Simulation summary

[r²SCAN] silicon (No. 227), relaxed shear on the (111) plane in the [11-2] direction at a fixed hydrostatic pressure of −2 GPa, stress and strain measured from equilibrium at that pressure: lowest vibrational frequency of a small supercell strained 28% in shear (rigid translations removed, imaginary shown as negative) = 3.60 THz
[r²SCAN] amorphous-phase Ga2O3, O atom (bonded to 3 Ga; 2.91 Å from the defect) at an O vacancy holding one H (charge +1; as H on metal; the missing O was bonded to 3 Ga; nearest metals Ga at 1.9 Å, Ga at 2.2 Å, Ga at 2.3 Å, Ga at 3.3 Å and Ga at 3.7 Å) (remark: not checked against measurements; a learned potential made the glass; without the cell's charged background, about 0.2 eV higher per unit of positive charge; with the core hole its sign may differ): ΔEB(O 1s, initial state) with respect to the pristine-film O average = 0.36 eV, O 1s binding energy shift without final-state effects, relative to the same atom in the absence of the defect = 0.11 eV
[r²SCAN] the Σ25 (430)[001] symmetric tilt grain boundary in fcc Ag (remark: this method missed its lab check): grain boundary energy (γgb) = 0.422 J/m², interface excess volume per area = 0.19 Å
[scalar-relativistic PBE0] pair of neutral He and Sr atoms in vacuum, lowest electronic state found, relative to the separated-atom limit (remark: not checked against measurements): interaction energy ΔE_int at 3.5 Å = 0.063 eV, interaction energy ΔE_int at 3.75 Å = 0.036 eV
[rev-vdW-DF2] the reaction Ni(dmap)* → Ni(CH3N(CH3)CH2C(CH3)O)* + H* on Al/Ni-terminated NiAl(110), dmap: 1-dimethylamino-2-propoxide (remark: the barrier may be too low, as DFT didn't follow the whole path): C–H distance in the transition state, breaking bond = 1.60 Å, magnitude of the TS imaginary frequency with the slab atoms held fixed = 784 cm⁻¹, net Bader charge of the adsorbate at the transition state = -0.97 e, ΔZPE‡ (forward) = -0.19 eV
[PBEsol on r2SCAN+rVV10 geometries] 10-cation-layer free-standing (11-20) slab of hexagonal wurtzite GaN (P63mc), each surface carrying 1 added HCl per 29 Å² (remark: not checked against measurements; sensitive to the arrangement of H): vacuum-level difference ΔE_vac between the two sides (absolute value) = 0.00 eV
[HSE06 ΔSCF on r2SCAN geometries] amorphous gallium zinc oxide with an atomic Ga:Zn ratio of 2:1, O atom (neighbours Ga at 1.84 Å (which has 4 O), Ga at 1.84 Å (3 O), Zn at 1.96 Å (4 O); 2.39 Å from the defect) at an O vacancy holding one H (charge -1; as H on metal; the missing O was bonded to 3 Ga; nearest metals Ga at 1.8 Å, Ga at 2.4 Å, Ga at 2.5 Å, Ga at 2.6 Å and Zn at 3.0 Å) (remark: not checked against measurements; a learned potential made the glass; metals trap two of the electrons, and in HSE06 such forms are almost never as stable as charge +1; without the cell's charged background, about 0.2 eV higher per unit of positive charge): O 1s chemical shift in binding energy, referenced to the average of all O sites in the defect-free film = -0.51 eV
[LC-ωPBE-D3(BJ)/SMD//B3LYP-D4 with no outer waters] reaction [V(H2O)6]³⁺ + Cl⁻ ⇌ [VCl(H2O)5]²⁺ + H2O in aqueous solution (remark: the same calculation in ωB97M-V/SMD missed its lab check; the method's mean absolute error on like measurements is 8.8 log units): base-10 logarithm of the binding constant K at 25 °C = 11.7
[r2SCAN with HSE06 band edges + a polaron self-interaction correction] m-hafnium oxide, H incorporated on the O sublattice (H_O), Wyckoff 4e, neighbour shell 3 × Hf + 1 × O, d_avg = 2.19 Å (remark: a charge may not be stable; the host's gap may be too narrow; the carriers probably lie mostly on the host's atoms; this method missed its lab check): (+1/0) defect level above the top of the valence band = 5.02 eV, (+1/0) defect level below the bottom of the conduction band = 0.66 eV
[PBE0-D3(BJ)//ωB97X-D3(BJ)] gas-phase Zr(SiH3)Cl3 fragmentation yielding ZrCl3 and SiH3 (remark: not checked against measurements): bond dissociation energy (BDE) at 0 K = 2.32 eV
[scalar-relativistic PBE0] pair of neutral C and Re atoms in vacuum, lowest state identified, atoms colliding head-on, vs. initial relative kinetic energy (remark: not checked against measurements): classical turning point at 300 eV = 0.641 Å, classical turning point at 1000 eV = 0.4406 Å, classical turning point at 3000 eV = 0.2932 Å
[LAK on r2SCAN geometries] Si3Ge (P-4m2) with P on 4.17% of the Si sites (1.5×10²¹ cm⁻³), ordered alloy, periodic array of neutral dopants, site beside 4 Si, at the undoped r2SCAN lattice, site symmetry -42m, no spin-orbit coupling (remark: the same calculation in HSE06 missed its lab check; another form is close in energy, and other methods may prefer it): calculated host band gap change from the same number of free electrons alone (jellium countercharge, no dopant atoms) = 0.001 eV
[rev-vdW-DF2 with HSE06 band edges] ZnInGaO4 (R3m), Ti on In's site, with the pure elements as reservoirs (remark: not checked against measurements): formation energy (EF = Eg/2) = -4.72 eV, lowest-formation-energy charge state at midgap = 1 e
[r2SCAN+rVV10] SiMe3(NHSiMe3) adsorbed on TiN(111), with a full layer of O in the places of the next N, and H on one O in three, intact molecule, surface coverage 0.62 nm^-2 (remark: an idealized termination): minimum H-bond length, surface O-H···N (H···acceptor distance) = 1.93 Å, largest change in Si-N bond length on adsorption = 0.032 Å
[r2SCAN-D4//ωB97X-D3(BJ)] e + SiH3(NCO) → H + SiH2(NCO)+ + 2e (dissociative ionization, gas phase) (remark: not checked against measurements): thermodynamic energy threshold E_thr at 0 K = 11.44 eV
[r²SCAN] the asymmetric 50° grain boundary (-3 0 1)/(-5 -1 8) in C11b MoSi2: interface excess volume per area = 0.39 Å, nearest-neighbor Si-Si distance (shortest) = 2.33 Å, minimum Si-Mo internuclear distance = 2.41 Å, nearest-neighbor Mo-Mo distance (shortest) = 2.71 Å
[r2SCAN+rVV10] wurtzite AlN with Be on 4.17% of the cation sites and Zr on 4.17% of the cation sites, stress-free, one quasi-random Al44Be2Zr2N48 cell, single domain (remark: this method missed its lab check): d33 = 6.3 pm/V, d31 = -2.5 pm/V, d15 = -2.6 pm/V, effective thin-film piezoelectric constant d33,f, clamped in plane, along c = 4.71 pm/V
[HSE06-D3(BJ)//r2SCAN+rVV10] fluorinated ZnO(10-10) in the wurtzite structure, 11.9×10¹⁴ F/cm², reaction Zn* + 2 F* + 2 HCOOH(g) → Zn vacancy + Zn(HCOO)2(g) + 2 HF(g) at a top Zn atom (originally bonded to 4 F and 1 O), 1.34 nm² surface cell (remark: r2SCAN+rVV10 missed its lab check on which materials etch; the surface is metastable, as it has a lower form): overall reaction energy per atom removed = 2.08 eV
[scalar-relativistic ωB97M-V] pair of neutral O and Hf atoms in vacuum, lowest electronic state found, relative to the separated-atom limit (remark: not checked against measurements; lacks spin-orbit coupling, which matters here): interaction energy ΔE_int at 0.8 Å = 142.3 eV, interaction energy ΔE_int at 0.9 Å = 79.61 eV, interaction energy ΔE_int at 1 Å = 44.06 eV, interaction energy ΔE_int at 1.1 Å = 22.53 eV, interaction energy ΔE_int at 1.2 Å = 9.346 eV, interaction energy ΔE_int at 1.3 Å = 1.178 eV
[r2SCAN+rVV10] methylated a-SiO2 representing SiOCH, with surface densities of 2.8 nm⁻² for Si-CH3 and 1.4 nm⁻² for OH, reaction MoOF4 → MoOF3* + F* (opening one of the surface's Si-O bonds), 1.45 nm² supercell (remark: one patch of a glass that a learned potential made; the slab may have a lower form): newly formed Mo-O bond length in the product = 1.87 Å, newly formed F-Si bond length in the product = 1.57 Å
[harmonic transition-state theory on rev-vdW-DF2] dissociation of adsorbed SiH3I into SiH2I* and H* on Si-terminated t-WSi2(112) (tetragonal) (remark: this method missed its lab check on barriers; DFT didn't follow the whole path): log10 of the rate constant of the forward reaction in s⁻¹ at 200 °C = 9.9, log10 of the rate constant of the forward reaction in s⁻¹ at 300 °C = 10.3, log10 of the rate constant of the forward reaction in s⁻¹ at 400 °C = 10.5, log10 kb (s⁻¹ per site, unit coverages) at 300 °C = 0.6, log₁₀ of the surface reaction probability per collision from the gas phase at 300 °C = -1.3
[PBE0-D3(BJ)//ωB97X-D3(BJ)] e + NiCl2(C2H4) → Cl + NiCl(C2H4)+ + 2e (dissociative ionization, gas phase) (remark: not checked against measurements): thermodynamic energy threshold E_thr at 0 K = 11.24 eV
[r2SCAN+rVV10] a 5-atom Mo cluster on bare Si0.5Ge0.5(100), with buckled dimers (p(2×2)), lowest form found, unreacted with the surface (remark: this method missed its lab check; may include a change of the surface itself; an atom lies within the surface; rests on an intact structure that is metastable against reacting with the surface): energy gain per atom on clustering of isolated adatoms (positive if clustering is favourable) = 0.63 eV, formation energy per metal atom (reference: bulk metal) = 1.51 eV, Eb/n relative to isolated gas-phase atoms (positive = bound) = 4.48 eV, reaction energy for dissociation into adsorbed fragments of 3 and 2 atoms = 0.55 eV
[r2SCAN-D4//PBE0-D3(BJ)] gas-phase reaction TaCl5 + H2O → TaCl4(OH) + HCl (remark: not checked against measurements): ΔH_rxn at 298 K = -7.8 kJ mol⁻¹